α-Mg2V2O7, ε = -3% along [010], all other strain components zero | HSE06 | mean distance to the nearest neighbour 1.737 Å | shortest distance from Mg to its first shell of neighbours 1.987 Å | longest distance from Mg to its first shell of neighbours 2.165 Å